Relaxed structures from a DFT study of the etch step (*N)SiF3 + HF(g) → *NH + SiF4(g) (HF breaking the last Si-N back bond, with a neighbouring group of the surface as the proton's relay; once the site has reacted with 2 HF) on β-Si3N4(0001) with 6.0 NH2 and 6.0 NH per nm²

They can include metastable forms and reference structures, such as a clean host or a free molecule. Learned potentials proposed many of the starting structures, and made any amorphous part.

A slab (H46N68Si44), relaxed in r2SCAN+rVV10 with the first 60 atoms held:
158
Lattice="13.1581 0 0 -6.5791 11.3953 0 0 0 25" pbc="T T F"
H 10.91 0.98 6
H 6.86 1.36 6
H 1.97 1.46 6
H 4.33 4.77 6
H 0.28 5.16 6
H 8.55 5.26 6
H -2.25 8.57 6
H 6.86 8.96 6
H 1.97 9.06 6
H 4.55 1.87 6.36
H -0.66 2.73 6.36
H 9.27 3 6.36
H -2.03 5.66 6.36
H 5.92 6.52 6.36
H 2.69 6.8 6.36
H 4.55 9.46 6.36
H -0.66 10.32 6.36
H -3.89 10.6 6.36
N 8.77 0 7.2
Si 10.49 0.21 7.2
Si 7.73 1.38 7.2
Si 1.52 2.21 7.2
N -0.2 2.39 7.2
N 4.61 2.43 7.2
N 8.75 2.78 7.2
N 2.19 3.8 7.2
Si 3.91 4.01 7.2
Si 1.15 5.18 7.2
Si 8.1 6.01 7.2
N -1.97 6.22 7.2
N 6.38 6.19 7.2
N 2.17 6.58 7.2
N 8.768 7.6 7.2
Si -2.67 7.81 7.2
Si 7.73 8.98 7.2
Si 1.52 9.8 7.2
N -0.2 9.99 7.2
N 4.61 10.02 7.2
N -4.41 10.38 7.2
N 4.39 0 8.65
N 10.98 1.02 8.65
N 1.97 1.37 8.65
N 6.78 1.41 8.65
Si 5.06 1.59 8.65
Si -1.15 2.42 8.65
Si 9.25 3.59 8.65
N -2.19 3.8 8.65
N 4.41 4.82 8.65
N 0.2 5.2 8.65
N 8.55 5.17 8.65
Si -1.52 5.39 8.65
Si 5.43 6.22 8.65
Si 2.67 7.38 8.65
N 4.39 7.6 8.65
N -2.17 8.62 8.65
N 1.97 8.97 8.65
N 6.78 9 8.65
Si 5.06 9.19 8.65
Si -1.15 10.02 8.65
Si -3.91 11.18 8.65
N 8.771 0.009 10.127
Si 10.49 0.203 10.105
Si 7.738 1.398 10.102
Si 1.506 2.212 10.087
N -0.221 2.399 10.096
N 4.636 2.422 10.096
N 8.763 2.799 10.1
Si 3.917 3.998 10.108
Si 1.158 5.184 10.113
Si 8.085 6 10.105
N -1.947 6.213 10.102
N 6.358 6.182 10.101
N 2.176 6.593 10.1
N 8.773 7.588 10.13
Si -2.664 7.795 10.103
Si 7.738 8.977 10.103
Si 1.51 9.815 10.098
N -0.214 9.984 10.095
N 4.618 10.014 10.097
N -4.385 10.364 10.091
N 2.196 3.801 10.152
N 2.051 1.339 11.432
Si 5.074 1.574 11.548
Si 2.671 7.423 11.546
N 1.964 8.991 11.549
Si -3.883 11.17 11.545
N 10.976 1.003 11.565
N 6.794 1.418 11.556
Si -1.165 2.396 11.565
Si 9.256 3.604 11.565
N 4.391 4.807 11.574
N 0.232 5.195 11.588
N 8.543 5.178 11.561
Si -1.493 5.385 11.568
Si 5.414 6.211 11.562
N 4.39 7.605 11.65
N -2.173 8.601 11.556
N 6.799 9.026 11.561
Si 5.079 9.196 11.562
Si -1.147 9.989 11.561
N -2.177 3.798 11.663
N -2.167 11.375 11.667
H 2.284 1.963 12.199
N 4.536 2.447 12.922
N 8.747 2.729 12.942
N 6.431 6.224 12.933
N -2.026 6.26 12.936
N 2.155 6.593 12.945
N -0.151 9.979 12.948
N 4.564 10.064 12.944
Si 10.456 0.235 13.033
H 0.22 1.289 12.967
Si 7.719 1.365 13.018
N -0.186 2.224 12.974
H 0.626 2.831 12.951
Si 8.125 6.026 13.016
Si -2.685 7.836 13.023
Si 7.722 8.989 13.032
Si 1.543 9.797 13.025
N -4.432 10.378 12.964
Si 3.932 4.041 13.056
Si 1.141 5.24 13.079
N -4.389 7.621 13.181
N 2.176 11.391 13.18
N 2.217 3.897 13.315
H 9.504 2.657 13.624
H -2.442 5.631 13.623
H 2.895 6.589 13.642
H 6.081 6.884 13.626
H 4.182 9.426 13.64
H -0.51 10.636 13.639
H 4.31 1.818 13.683
H -3.711 10.365 13.683
H 2.035 3.397 14.181
N 10.855 1.159 14.429
N 6.717 1.315 14.434
N 8.687 5.196 14.425
N -2.242 8.725 14.439
N 6.718 8.894 14.438
H 11.759 1.611 14.484
H 8.396 4.237 14.548
N 4.454 4.862 14.469
N 0.235 5.273 14.54
H -0.508 5.961 14.534
N 2.111 8.995 14.45
H 6.157 2.134 14.622
H 5.421 5.079 14.644
H -1.258 8.889 14.597
H 6.086 9.666 14.597
H 1.756 8.073 14.655
H -0.173 4.385 14.809
H 10.508 0.825 15.316
H 7.227 1.044 15.264
H 3.879 4.852 15.295
H 8.618 5.722 15.285
H -2.698 8.405 15.282
H 7.231 8.674 15.281
H 2.094 9.58 15.275

A slab (H46N68Si44), relaxed in r2SCAN+rVV10 with the first 60 atoms held:
158
Lattice="13.1581 0 0 -6.5791 11.3953 0 0 0 25" pbc="T T F"
H 10.91 0.98 6
H 6.86 1.36 6
H 1.97 1.46 6
H 4.33 4.77 6
H 0.28 5.16 6
H 8.55 5.26 6
H -2.25 8.57 6
H 6.86 8.96 6
H 1.97 9.06 6
H 4.55 1.87 6.36
H -0.66 2.73 6.36
H 9.27 3 6.36
H -2.03 5.66 6.36
H 5.92 6.52 6.36
H 2.69 6.8 6.36
H 4.55 9.46 6.36
H -0.66 10.32 6.36
H -3.89 10.6 6.36
N 8.77 0 7.2
Si 10.49 0.21 7.2
Si 7.73 1.38 7.2
Si 1.52 2.21 7.2
N -0.2 2.39 7.2
N 4.61 2.43 7.2
N 8.75 2.78 7.2
N 2.19 3.8 7.2
Si 3.91 4.01 7.2
Si 1.15 5.18 7.2
Si 8.1 6.01 7.2
N -1.97 6.22 7.2
N 6.38 6.19 7.2
N 2.17 6.58 7.2
N 8.768 7.6 7.2
Si -2.67 7.81 7.2
Si 7.73 8.98 7.2
Si 1.52 9.8 7.2
N -0.2 9.99 7.2
N 4.61 10.02 7.2
N -4.41 10.38 7.2
N 4.39 0 8.65
N 10.98 1.02 8.65
N 1.97 1.37 8.65
N 6.78 1.41 8.65
Si 5.06 1.59 8.65
Si -1.15 2.42 8.65
Si 9.25 3.59 8.65
N -2.19 3.8 8.65
N 4.41 4.82 8.65
N 0.2 5.2 8.65
N 8.55 5.17 8.65
Si -1.52 5.39 8.65
Si 5.43 6.22 8.65
Si 2.67 7.38 8.65
N 4.39 7.6 8.65
N -2.17 8.62 8.65
N 1.97 8.97 8.65
N 6.78 9 8.65
Si 5.06 9.19 8.65
Si -1.15 10.02 8.65
Si -3.91 11.18 8.65
N 8.769 0.006 10.128
Si 10.489 0.203 10.103
Si 7.739 1.397 10.101
Si 1.501 2.215 10.09
N -0.223 2.39 10.103
N 4.63 2.419 10.097
N 8.761 2.799 10.1
Si 3.92 4.002 10.112
Si 1.159 5.187 10.114
Si 8.088 6.002 10.103
N -1.953 6.212 10.099
N 6.364 6.191 10.094
N 2.181 6.59 10.099
N 8.774 7.59 10.132
Si -2.663 7.796 10.103
Si 7.737 8.977 10.103
Si 1.51 9.81 10.099
N -0.214 9.985 10.095
N 4.618 10.014 10.096
N -4.389 10.365 10.091
N 2.198 3.801 10.155
N 2.031 1.338 11.448
Si 5.077 1.573 11.546
Si -3.886 11.166 11.545
N 10.976 1.004 11.557
N 6.794 1.424 11.558
Si -1.166 2.403 11.576
Si 9.253 3.605 11.564
N 4.424 4.803 11.573
N 0.225 5.218 11.579
N 8.541 5.18 11.56
Si -1.498 5.388 11.564
Si 5.424 6.217 11.556
Si 2.675 7.412 11.552
N 4.393 7.606 11.646
N -2.168 8.6 11.556
N 1.96 8.981 11.552
N 6.802 9.029 11.562
Si 5.081 9.196 11.56
Si -1.147 9.991 11.559
N -2.183 3.802 11.665
N -2.17 11.377 11.662
H 2.442 1.974 12.12
N 4.502 2.436 12.914
N 8.75 2.73 12.944
N 6.439 6.247 12.924
N -2.029 6.256 12.938
N 2.179 6.558 12.944
N -0.15 9.988 12.945
N 4.567 10.062 12.941
Si 10.466 0.235 13.028
Si 7.724 1.365 13.016
H 0.535 1.68 13.032
N -0.247 2.315 13.001
Si 8.128 6.032 13.013
Si -2.679 7.836 13.024
Si 7.726 8.991 13.032
Si 1.545 9.8 13.02
N -4.419 10.371 12.965
Si 3.957 4.054 13.065
Si 1.14 5.206 13.057
N -4.382 7.624 13.185
N 2.179 11.392 13.174
N 2.266 3.949 13.358
H 9.507 2.665 13.625
H 1.896 3.041 13.582
H -2.47 5.623 13.606
H 2.932 6.534 13.629
H 6.092 6.915 13.612
H 4.179 9.427 13.636
H -0.51 10.643 13.636
H 4.319 1.814 13.692
H -0.237 3.083 13.66
H -3.688 10.347 13.674
N 6.715 1.323 14.429
N 0.106 5.106 14.432
N 8.683 5.198 14.423
N -2.231 8.726 14.438
N 6.72 8.899 14.437
N 2.111 8.987 14.439
N 10.824 1.116 14.469
H 8.398 4.237 14.545
N 4.524 4.89 14.455
H -0.642 5.777 14.524
H 11.767 1.438 14.618
H 6.171 2.155 14.617
H 5.5 5.108 14.577
H 1.778 8.049 14.604
H -1.246 8.883 14.595
H 6.084 9.669 14.587
H 10.392 0.754 15.307
H 7.221 1.05 15.261
H 4.043 4.694 15.319
H 0.584 4.945 15.306
H 8.618 5.722 15.283
H -2.69 8.408 15.281
H 7.233 8.688 15.283
H 2.07 9.546 15.279

A slab (F4H46N68Si45), relaxed in r2SCAN+rVV10 with the first 60 atoms held:
163
Lattice="13.1581 0 0 -6.5791 11.3953 0 0 0 25" pbc="T T F"
H 10.91 0.98 6
H 6.86 1.36 6
H 1.97 1.46 6
H 4.33 4.77 6
H 0.28 5.16 6
H 8.55 5.26 6
H -2.25 8.57 6
H 6.86 8.96 6
H 1.97 9.06 6
H 4.55 1.87 6.36
H -0.66 2.73 6.36
H 9.27 3 6.36
H -2.03 5.66 6.36
H 5.92 6.52 6.36
H 2.69 6.8 6.36
H 4.55 9.46 6.36
H -0.66 10.32 6.36
H -3.89 10.6 6.36
N 8.77 0 7.2
Si 10.49 0.21 7.2
Si 7.73 1.38 7.2
Si 1.52 2.21 7.2
N -0.2 2.39 7.2
N 4.61 2.43 7.2
N 8.75 2.78 7.2
N 2.19 3.8 7.2
Si 3.91 4.01 7.2
Si 1.15 5.18 7.2
Si 8.1 6.01 7.2
N -1.97 6.22 7.2
N 6.38 6.19 7.2
N 2.17 6.58 7.2
N 8.768 7.6 7.2
Si -2.67 7.81 7.2
Si 7.73 8.98 7.2
Si 1.52 9.8 7.2
N -0.2 9.99 7.2
N 4.61 10.02 7.2
N -4.41 10.38 7.2
N 4.39 0 8.65
N 10.98 1.02 8.65
N 1.97 1.37 8.65
N 6.78 1.41 8.65
Si 5.06 1.59 8.65
Si -1.15 2.42 8.65
Si 9.25 3.59 8.65
N -2.19 3.8 8.65
N 4.41 4.82 8.65
N 0.2 5.2 8.65
N 8.55 5.17 8.65
Si -1.52 5.39 8.65
Si 5.43 6.22 8.65
Si 2.67 7.38 8.65
N 4.39 7.6 8.65
N -2.17 8.62 8.65
N 1.97 8.97 8.65
N 6.78 9 8.65
Si 5.06 9.19 8.65
Si -1.15 10.02 8.65
Si -3.91 11.18 8.65
N 8.769 0.004 10.125
Si 10.49 0.204 10.109
Si 7.737 1.395 10.104
Si 1.503 2.208 10.093
N -0.22 2.403 10.098
N 4.632 2.421 10.1
N 8.76 2.796 10.1
Si 3.919 3.998 10.114
Si 1.161 5.183 10.111
Si 8.089 6.003 10.107
N -1.937 6.219 10.098
N 6.36 6.179 10.091
N 2.175 6.59 10.097
N -4.379 7.589 10.124
Si -2.661 7.801 10.104
Si 7.743 8.976 10.1
Si 1.507 9.81 10.1
N -0.216 9.99 10.097
N 4.619 10.016 10.094
N -4.382 10.365 10.088
N 2.197 3.798 10.174
N 2.004 1.327 11.448
Si 5.415 6.222 11.545
Si 2.673 7.415 11.546
Si -3.891 11.167 11.55
N 10.982 1.002 11.567
N 6.798 1.43 11.565
Si 5.076 1.582 11.556
Si -1.171 2.409 11.554
Si 9.251 3.615 11.554
N -2.187 3.805 11.637
N 4.392 4.81 11.582
N 0.236 5.191 11.593
N 8.541 5.185 11.562
Si -1.499 5.382 11.552
N 4.386 7.607 11.634
N -2.161 8.601 11.557
N 1.953 8.977 11.554
N 6.805 9.009 11.551
Si 5.09 9.192 11.552
Si -1.147 9.997 11.566
N -2.171 11.386 11.672
H 2.2 1.94 12.227
N 4.525 2.461 12.929
N 8.764 2.732 12.936
N -2.032 6.257 12.917
N 6.433 6.254 12.898
N 2.202 6.52 12.928
N 4.595 10.054 12.937
N -4.426 10.334 12.936
Si 10.48 0.211 13.048
Si 7.736 1.37 13.022
N -0.194 2.426 12.977
Si 8.112 6.025 13.034
Si -2.685 7.839 13.023
Si 7.724 8.964 13.029
Si 1.554 9.809 13.024
N -0.143 9.989 12.951
N 8.769 0.007 13.149
H 0.256 1.523 13.096
Si 3.992 4.078 13.096
Si 1.158 5.182 13.054
N -4.376 7.606 13.169
N 2.266 3.923 13.56
H -2.327 5.608 13.641
H 2.961 6.507 13.608
H 6.084 6.907 13.599
H 4.235 9.419 13.646
H -0.504 10.64 13.645
H 4.385 1.829 13.709
H 9.384 2.922 13.715
H -3.783 10.427 13.715
H -0.813 2.588 13.766
H -0.41 6.288 14.335
F 1.994 1.29 14.448
N 6.753 1.331 14.446
N 4.579 4.957 14.447
N -2.221 8.685 14.446
N 6.736 8.856 14.436
N 2.141 9.007 14.43
H 5.559 5.191 14.491
N 8.386 5.229 14.53
N 0.086 5.406 14.456
N 10.978 0.828 14.574
H 8.056 4.276 14.583
H -1.254 8.911 14.618
H 6.204 2.147 14.674
H -1.014 4.545 14.745
H 1.845 8.072 14.656
H 6.11 9.609 14.673
H 11.954 0.756 14.822
Si 1.965 2.83 14.8
F -1.914 4.034 14.94
H 10.607 1.676 14.977
H 9.273 5.288 15.008
H 2.281 9.582 15.247
H 7.239 0.998 15.267
H 4.223 4.669 15.345
H 0.623 5.454 15.317
H -2.723 8.451 15.29
H 7.196 8.479 15.252
F 0.673 3.052 15.676
F 3.142 2.914 15.874

A slab (F4H46N68Si45), relaxed in r2SCAN+rVV10 with the first 60 atoms held:
163
Lattice="13.1581 0 0 -6.5791 11.3953 0 0 0 25" pbc="T T F"
H 10.91 0.98 6
H 6.86 1.36 6
H 1.97 1.46 6
H 4.33 4.77 6
H 0.28 5.16 6
H 8.55 5.26 6
H -2.25 8.57 6
H 6.86 8.96 6
H 1.97 9.06 6
H 4.55 1.87 6.36
H -0.66 2.73 6.36
H 9.27 3 6.36
H -2.03 5.66 6.36
H 5.92 6.52 6.36
H 2.69 6.8 6.36
H 4.55 9.46 6.36
H -0.66 10.32 6.36
H -3.89 10.6 6.36
N 8.77 0 7.2
Si 10.49 0.21 7.2
Si 7.73 1.38 7.2
Si 1.52 2.21 7.2
N -0.2 2.39 7.2
N 4.61 2.43 7.2
N 8.75 2.78 7.2
N 2.19 3.8 7.2
Si 3.91 4.01 7.2
Si 1.15 5.18 7.2
Si 8.1 6.01 7.2
N -1.97 6.22 7.2
N 6.38 6.19 7.2
N 2.17 6.58 7.2
N 8.768 7.6 7.2
Si -2.67 7.81 7.2
Si 7.73 8.98 7.2
Si 1.52 9.8 7.2
N -0.2 9.99 7.2
N 4.61 10.02 7.2
N -4.41 10.38 7.2
N 4.39 0 8.65
N 10.98 1.02 8.65
N 1.97 1.37 8.65
N 6.78 1.41 8.65
Si 5.06 1.59 8.65
Si -1.15 2.42 8.65
Si 9.25 3.59 8.65
N -2.19 3.8 8.65
N 4.41 4.82 8.65
N 0.2 5.2 8.65
N 8.55 5.17 8.65
Si -1.52 5.39 8.65
Si 5.43 6.22 8.65
Si 2.67 7.38 8.65
N 4.39 7.6 8.65
N -2.17 8.62 8.65
N 1.97 8.97 8.65
N 6.78 9 8.65
Si 5.06 9.19 8.65
Si -1.15 10.02 8.65
Si -3.91 11.18 8.65
N 8.771 0.005 10.12
Si 10.491 0.203 10.107
Si 7.74 1.395 10.101
Si 1.501 2.209 10.096
N -0.221 2.4 10.093
N 4.633 2.42 10.094
N 8.757 2.801 10.1
Si 3.918 3.997 10.115
Si 1.159 5.184 10.113
Si 8.086 6.005 10.107
N -1.937 6.219 10.099
N 6.357 6.18 10.095
N 2.174 6.59 10.096
N -4.381 7.591 10.123
Si -2.661 7.8 10.104
Si 7.742 8.979 10.102
Si 1.509 9.813 10.098
N -0.215 9.986 10.096
N 4.62 10.013 10.095
N -4.385 10.37 10.095
N 2.196 3.799 10.178
N 2.01 1.337 11.459
Si 5.083 1.571 11.541
Si -1.175 2.41 11.548
Si 2.669 7.419 11.541
N 10.981 1.002 11.562
N 6.804 1.423 11.56
Si 9.244 3.62 11.554
N -2.194 3.807 11.633
N 4.387 4.807 11.587
N 0.237 5.199 11.594
N 8.536 5.192 11.565
Si -1.499 5.381 11.555
Si 5.411 6.217 11.551
N 4.384 7.605 11.64
N -2.161 8.597 11.56
N 1.961 8.986 11.55
N 6.807 9.019 11.558
Si 5.09 9.191 11.553
Si -1.144 9.991 11.565
Si -3.891 11.173 11.557
N -2.17 11.376 11.664
H 2.233 1.958 12.23
N 4.529 2.442 12.898
N -0.184 2.501 12.931
N 8.756 2.74 12.938
N 6.426 6.244 12.908
N -2.033 6.251 12.928
N 2.173 6.531 12.918
N -0.138 9.99 12.95
N 4.593 10.055 12.933
Si 10.491 0.217 13.048
Si 7.733 1.37 13.024
Si 8.108 6.037 13.035
Si -2.686 7.836 13.025
Si 7.72 8.984 13.04
Si 1.561 9.816 13.021
N -4.438 10.375 12.971
H 0.398 1.69 13.099
Si 4.006 4.043 13.097
Si 1.157 5.165 13.059
N 8.779 0.013 13.157
N -4.38 7.621 13.171
N 2.295 3.944 13.608
H -2.367 5.597 13.631
H 2.871 6.628 13.646
H 6.068 6.866 13.631
H -0.492 10.656 13.635
H 4.346 1.828 13.681
H 9.414 2.885 13.695
H 4.261 9.425 13.659
H -3.737 10.392 13.708
H -0.732 2.702 13.757
H -0.473 6.21 14.299
N 6.744 1.314 14.439
N -2.225 8.698 14.441
N 6.728 8.864 14.446
N 2.134 9 14.434
N 4.691 4.66 14.542
H 5.676 4.889 14.549
N 8.417 5.247 14.525
N 0.101 5.383 14.474
N 11.009 0.84 14.561
H 8.189 4.265 14.587
H -1.26 8.936 14.606
H 12.002 0.848 14.746
H 6.155 2.1 14.673
H 1.706 8.127 14.7
H 6.127 9.635 14.693
H -1.006 4.49 14.814
H 10.608 1.665 14.982
F -1.889 3.992 15.012
Si 2.131 3.25 15.137
H 4.187 5.306 15.13
H 9.244 5.432 15.07
H 2.277 9.6 15.235
H 7.221 0.975 15.264
H 0.642 5.547 15.319
H -2.724 8.477 15.289
H 7.205 8.497 15.258
F 3.166 2.089 15.418
F 0.738 2.589 15.478
F 2.298 4.322 16.301

A slab (F4H46N68Si45), relaxed in r2SCAN+rVV10 with the first 60 atoms held:
163
Lattice="13.1581 0 0 -6.5791 11.3953 0 0 0 25" pbc="T T F"
H 10.91 0.98 6
H 6.86 1.36 6
H 1.97 1.46 6
H 4.33 4.77 6
H 0.28 5.16 6
H 8.55 5.26 6
H -2.25 8.57 6
H 6.86 8.96 6
H 1.97 9.06 6
H 4.55 1.87 6.36
H -0.66 2.73 6.36
H 9.27 3 6.36
H -2.03 5.66 6.36
H 5.92 6.52 6.36
H 2.69 6.8 6.36
H 4.55 9.46 6.36
H -0.66 10.32 6.36
H -3.89 10.6 6.36
N 8.77 0 7.2
Si 10.49 0.21 7.2
Si 7.73 1.38 7.2
Si 1.52 2.21 7.2
N -0.2 2.39 7.2
N 4.61 2.43 7.2
N 8.75 2.78 7.2
N 2.19 3.8 7.2
Si 3.91 4.01 7.2
Si 1.15 5.18 7.2
Si 8.1 6.01 7.2
N -1.97 6.22 7.2
N 6.38 6.19 7.2
N 2.17 6.58 7.2
N 8.768 7.6 7.2
Si -2.67 7.81 7.2
Si 7.73 8.98 7.2
Si 1.52 9.8 7.2
N -0.2 9.99 7.2
N 4.61 10.02 7.2
N -4.41 10.38 7.2
N 4.39 0 8.65
N 10.98 1.02 8.65
N 1.97 1.37 8.65
N 6.78 1.41 8.65
Si 5.06 1.59 8.65
Si -1.15 2.42 8.65
Si 9.25 3.59 8.65
N -2.19 3.8 8.65
N 4.41 4.82 8.65
N 0.2 5.2 8.65
N 8.55 5.17 8.65
Si -1.52 5.39 8.65
Si 5.43 6.22 8.65
Si 2.67 7.38 8.65
N 4.39 7.6 8.65
N -2.17 8.62 8.65
N 1.97 8.97 8.65
N 6.78 9 8.65
Si 5.06 9.19 8.65
Si -1.15 10.02 8.65
Si -3.91 11.18 8.65
N 8.768 0.007 10.125
Si 10.488 0.202 10.1
Si 7.737 1.397 10.102
Si 1.5 2.21 10.096
N -0.223 2.399 10.091
N 4.633 2.424 10.09
N 8.76 2.799 10.098
Si 3.917 4 10.115
Si 1.157 5.186 10.124
Si 8.084 6.002 10.103
N -1.941 6.215 10.102
N 6.357 6.181 10.098
N 2.176 6.591 10.096
N 8.774 7.588 10.132
Si -2.661 7.798 10.107
Si 7.742 8.982 10.104
Si 1.507 9.812 10.098
N -0.215 9.985 10.094
N 4.619 10.016 10.093
N -4.381 10.367 10.094
N 2.196 3.8 10.178
N 2.002 1.33 11.455
Si 5.075 1.577 11.538
Si -1.169 2.406 11.55
Si 2.674 7.42 11.538
N 10.981 1.001 11.553
N 6.799 1.433 11.559
Si 9.255 3.603 11.557
N -2.186 3.802 11.642
N 4.394 4.809 11.586
N 0.242 5.204 11.61
N 8.527 5.173 11.566
Si -1.491 5.381 11.562
Si 5.406 6.223 11.553
N 4.39 7.617 11.635
N -2.169 8.602 11.56
N 1.96 8.988 11.551
N 6.807 9.038 11.563
Si 5.088 9.202 11.555
Si -1.15 9.995 11.559
Si -3.887 11.176 11.554
N -2.169 11.381 11.652
H 2.168 1.946 12.243
N -0.202 2.438 12.931
N 4.512 2.446 12.888
N -2.062 6.248 12.91
N 6.427 6.289 12.918
N 2.204 6.532 12.912
N -0.147 10.008 12.94
N 4.574 10.063 12.94
Si 10.477 0.234 13.026
Si 7.722 1.372 13.025
N 8.774 2.731 12.953
Si 8.114 6.061 12.991
Si -2.676 7.841 13.035
Si 7.731 9.007 13.038
Si 1.545 9.81 13.02
N -4.413 10.381 12.976
Si 3.973 4.045 13.09
Si 1.141 5.211 13.107
N 8.77 0.007 13.182
H 0.36 1.645 13.192
N -4.384 7.632 13.175
H 9.562 2.612 13.594
N 2.275 3.938 13.602
H 2.891 6.642 13.649
H 6.105 7 13.576
H 4.198 9.427 13.641
H -0.506 10.666 13.629
H 4.307 1.827 13.662
H -0.518 2.983 13.717
H -2.277 5.648 13.697
H -3.7 10.372 13.704
H 8.394 4.165 14.316
N 6.713 1.328 14.424
H 5.617 5.062 14.41
N -2.214 8.704 14.45
N 6.729 8.895 14.445
N 2.096 8.971 14.432
N 10.861 1.12 14.457
N 4.68 4.701 14.51
N 8.481 5.171 14.479
N 0.124 5.295 14.483
H -0.665 5.922 14.492
H -1.229 8.908 14.536
H 6.112 2.114 14.626
H 1.663 8.079 14.626
H 6.102 9.67 14.612
H 11.809 1.348 14.712
Si 2.102 3.214 15.116
H 4.142 5.276 15.14
H 7.794 5.422 15.185
H 10.331 0.843 15.271
H 7.174 1.016 15.268
H 9.685 5.555 15.256
H -2.54 8.227 15.284
H 7.265 8.697 15.281
H 2.092 9.545 15.265
F 3.173 2.075 15.372
H 0.549 5.296 15.4
F 0.74 2.485 15.457
F -2.674 5.897 15.781
F 2.274 4.247 16.311

A slab (F4H46N68Si45), relaxed in r2SCAN+rVV10 with the first 60 atoms held:
163
Lattice="13.1581 0 0 -6.5791 11.3953 0 0 0 25" pbc="T T F"
H 10.91 0.98 6
H 6.86 1.36 6
H 1.97 1.46 6
H 4.33 4.77 6
H 0.28 5.16 6
H 8.55 5.26 6
H -2.25 8.57 6
H 6.86 8.96 6
H 1.97 9.06 6
H 4.55 1.87 6.36
H -0.66 2.73 6.36
H 9.27 3 6.36
H -2.03 5.66 6.36
H 5.92 6.52 6.36
H 2.69 6.8 6.36
H 4.55 9.46 6.36
H -0.66 10.32 6.36
H -3.89 10.6 6.36
N 8.77 0 7.2
Si 10.49 0.21 7.2
Si 7.73 1.38 7.2
Si 1.52 2.21 7.2
N -0.2 2.39 7.2
N 4.61 2.43 7.2
N 8.75 2.78 7.2
N 2.19 3.8 7.2
Si 3.91 4.01 7.2
Si 1.15 5.18 7.2
Si 8.1 6.01 7.2
N -1.97 6.22 7.2
N 6.38 6.19 7.2
N 2.17 6.58 7.2
N 8.768 7.6 7.2
Si -2.67 7.81 7.2
Si 7.73 8.98 7.2
Si 1.52 9.8 7.2
N -0.2 9.99 7.2
N 4.61 10.02 7.2
N -4.41 10.38 7.2
N 4.39 0 8.65
N 10.98 1.02 8.65
N 1.97 1.37 8.65
N 6.78 1.41 8.65
Si 5.06 1.59 8.65
Si -1.15 2.42 8.65
Si 9.25 3.59 8.65
N -2.19 3.8 8.65
N 4.41 4.82 8.65
N 0.2 5.2 8.65
N 8.55 5.17 8.65
Si -1.52 5.39 8.65
Si 5.43 6.22 8.65
Si 2.67 7.38 8.65
N 4.39 7.6 8.65
N -2.17 8.62 8.65
N 1.97 8.97 8.65
N 6.78 9 8.65
Si 5.06 9.19 8.65
Si -1.15 10.02 8.65
Si -3.91 11.18 8.65
N 8.766 0.008 10.128
Si 10.486 0.204 10.102
Si 7.734 1.399 10.103
Si 1.502 2.211 10.093
N -0.223 2.406 10.098
N 4.629 2.422 10.095
N 8.761 2.798 10.099
Si 3.917 4 10.114
Si 1.155 5.186 10.123
Si 8.086 5.998 10.105
N -1.94 6.212 10.102
N 6.359 6.178 10.095
N 2.179 6.589 10.095
N 8.776 7.584 10.129
Si -2.66 7.794 10.104
Si 7.744 8.975 10.099
Si 1.507 9.811 10.101
N -0.216 9.986 10.096
N 4.62 10.02 10.091
N -4.379 10.359 10.086
N 2.198 3.801 10.177
N 1.991 1.318 11.441
Si 5.064 1.574 11.546
Si 2.682 7.42 11.537
Si 5.091 9.202 11.548
Si -3.896 11.166 11.546
N 10.98 1.004 11.557
N 6.786 1.432 11.558
Si -1.168 2.408 11.556
Si 9.249 3.603 11.563
N 4.407 4.806 11.593
N 0.237 5.193 11.605
N 8.527 5.172 11.562
Si -1.492 5.384 11.569
Si 5.419 6.229 11.552
N 4.399 7.617 11.625
N -2.171 8.6 11.556
N 1.966 8.987 11.551
N 6.806 9.02 11.553
Si -1.152 9.991 11.561
N -2.187 3.801 11.659
N -2.177 11.378 11.661
H 2.072 1.906 12.259
N 4.487 2.433 12.919
N 8.748 2.722 12.941
N -2.053 6.255 12.921
N 6.433 6.273 12.924
N 2.224 6.524 12.895
N -0.148 9.982 12.941
N 4.584 10.065 12.934
N -4.427 10.351 12.945
Si 10.466 0.225 13.022
Si 7.717 1.358 13.017
N -0.196 2.385 12.973
Si 8.128 6.028 13.016
Si -2.686 7.839 13.026
Si 7.724 8.983 13.029
Si 1.544 9.794 13.03
Si 3.945 4.044 13.071
Si 1.136 5.236 13.102
H 0.179 1.469 13.195
N -4.388 7.617 13.185
N 2.184 11.394 13.17
H 4.185 1.765 13.619
H 9.494 2.693 13.635
N 2.251 3.936 13.566
H -2.438 5.624 13.622
H 6.129 7.005 13.572
H 4.195 9.426 13.626
H -0.514 10.618 13.646
H 2.794 6.706 13.715
H -3.765 10.424 13.712
H -0.701 2.772 13.76
H 5.618 5.159 14.257
N 6.709 1.293 14.419
N 8.653 5.184 14.424
H -0.601 6.09 14.391
N -2.224 8.706 14.442
N 6.715 8.876 14.426
N 2.121 9.009 14.441
N 10.85 1.079 14.483
F 2.108 1.338 14.463
N 4.689 4.8 14.483
N 0.117 5.383 14.465
H 6.083 2.064 14.597
H 8.359 4.228 14.553
H -1.24 8.861 14.61
H 6.066 9.628 14.602
H 1.882 8.072 14.722
H 11.795 1.16 14.825
Si 1.948 2.873 14.833
H 10.238 0.831 15.248
H 4.752 4.13 15.243
H 3.829 5.771 15.17
H 2.293 9.592 15.245
H 7.167 0.994 15.269
H 8.622 5.708 15.287
H -2.7 8.42 15.286
H 7.199 8.611 15.273
H 0.601 5.451 15.351
F 3.156 6.38 15.648
F 0.609 2.941 15.659
F 3.082 3.025 15.947
